Compound & System & Functional & Remark & Initial-state contribution to the O 1s binding energy shift from the average over O atoms in the defect-free film [eV] & Initial-state O 1s core-level binding energy shift relative to the same atom in the defect-free structure [eV] \\
\hline
amorphous InGaZnO4 & O atom (bonded to 1 In, 1 Ga and 2 Zn; 2.89 Å from the defect) at interstitial H (charge -1; as a hydroxyl; nearest metals Ga at 2.4 Å, Ga at 2.5 Å, Ga at 2.7 Å, In at 2.8 Å and Ga at 2.9 Å) & DFT-r2SCAN & not checked against measurements; a learned potential made the glass; it may ionize in a larger cell; metals trap two of the electrons, and in HSE06 such forms are almost never as stable as charge +1; without the cell's charged background, about 0.2 eV higher per unit of positive charge; with the core hole its sign may differ & 0.17 & 0.14 \\